Q: What does DFT (PBEsol) give for Mg solute atom at the Σ3 (112) symmetric tilt grain boundary about [1$\bar{1}$0] in fcc Cu (Γ = 1/0.63 atoms/nm²) (remark: only its sign in r2SCAN was checked against measurements)?
A: The change in ideal work of separation per segregant atom, Rice-Wang thermodynamic model, segregant at its most favourable site on either fracture surface (negative if embrittling) is -0.49 eV.

Task: estimate the RPBE result for B at a Σ = 19 (116)[1$\bar{1}$0] symmetric tilt GB in body-centred cubic Mo (Γ = 1/0.61 atoms/nm²) (remark: only its sign in r2SCAN was checked against measurements).
Answer: change in ideal work of separation per segregant atom, Rice-Wang thermodynamic model, segregant at its most favourable site on either fracture surface (negative if embrittling) 0.35 eV

Q: What does DFT (r2SCAN) give for zinc at the (11$\bar{2}$2)[1$\bar{1}$00] symmetric tilt grain boundary in hcp ruthenium (Γ = 1/0.95 atoms/nm²) (remark: only its sign was checked against measurements; the host has moments that may be an artifact)?
A: The change in ideal work of separation per segregant atom, Rice-Wang thermodynamic model, segregant at its most favourable site on either fracture surface (negative if embrittling) is -1.23 eV and the change in the Griffith work of interfacial separation due to the solute (most stable site on either fracture surface) is -0.21 J/m².